compound & system & method & remark & log10 uptake-rate ratio, Pt(111) over HfO2, at 150 °C (lower bound) & log10 uptake-rate ratio, Pt(111) over HfO2, at 250 °C (lower bound) & log10 uptake-rate ratio, Pt(111) over HfO2, at 350 °C (lower bound) & upper limit of log10 of the uptake rate on Pt(111) over that on HfO2 at 150 °C & upper limit of log10 of the uptake rate on Pt(111) over that on HfO2 at 250 °C & upper limit of log10 of the uptake rate on Pt(111) over that on HfO2 at 350 °C \\
\hline
clean (111) surface of platinum in comparison with amorphous HfO2 bearing 6.7 OH per square nanometer & initial uptake of tetrakis(dimethylamido)hafnium after the inhibitor bis(dimethylamino)dimethylsilane (100 Pa; a full layer wherever it stays), 10 Pa precursor partial pressure & transition-state theory on optB88-vdW//r2SCAN+rVV10 (no better than guessing on published processes) & r2SCAN+rVV10 missed its lab check on sticking probabilities; first steps on ideal surfaces, not a film's selectivity; one patch of a glass that a learned potential made; the limits are for a further step that takes 1 s or no time; this approach missed its lab check on selectivity; uptake on HfO2 is rough; uptake on Pt(111) may be too high & 5.0 & 4.3 & 3.9 & 12.0 & 10.0 & 8.7 \\